We ran B2GP-PLYP-D3(BJ)//ωB97X-D3(BJ) on electron-induced heterolytic cleavage of gas-phase Sn(OAc) into the Sn cation and the OAc anion (remark: not checked against measurements) and found that its Eth (thermochemical, 0 K) is 7.95 eV. We ran PBE0-D3(BJ)//ωB97X-D3(BJ) on the gas-phase dissociative electron attachment e⁻ + MgCl(OSiMe3) → MgCl + OSiMe3⁻ (remark: not checked against measurements) and found that its Eth (thermochemical, 0 K) is 1.92 eV. When the polar dissociation of an isolated WH2 molecule to WH⁺ and H⁻ by electron impact is calculated with CCSD(T)//ωB97X-D3(BJ) (remark: not checked against measurements), the Eth (thermochemical, 0 K) is 10.07 eV. We ran r2SCAN-D4//ωB97X-D3(BJ) on the gas-phase dissociative ionization e⁻ + MoOCl(OMe) → MoOCl + OCH3⁺ (rearranged) + 2 e⁻ (remark: not checked against measurements) and found that its Eth (thermochemical, 0 K) is 11.44 eV. When the gas-phase dissociative ionization e⁻ + Si(iPr)F2 → SiF2 + iPr⁺ + 2 e⁻ is calculated with r2SCAN-D4//ωB97X-D3(BJ) (remark: not checked against measurements), the Eth (thermochemical, 0 K) is 8.99 eV. When the gas-phase dissociative electron attachment e⁻ + SiMe2(NHSiMe3) → SiMe(NHSiMe3) + CH3⁻ is calculated with r2SCAN-D4//ωB97X-D3(BJ) (remark: not checked against measurements), the Eth (thermochemical, 0 K) is 2.36 eV. We ran r2SCAN-D4//ωB97X-D3(BJ) on the gas-phase ion-pair formation e⁻ + SnF4(OH2) → SnF3(OH2)⁺ + F⁻ + e⁻ (remark: not checked against measurements) and found that its Eth (thermochemical, 0 K) is 9.74 eV. When the gas-phase dissociative ionization e⁻ + Si(OMe)3(OtBu) → Si(OMe)2(OtBu) + OCH3⁺ (rearranged) + 2 e⁻ is calculated with B2GP-PLYP-D3(BJ)//ωB97X-D3(BJ) (remark: not checked against measurements), the Eth (thermochemical, 0 K) is 12.50 eV.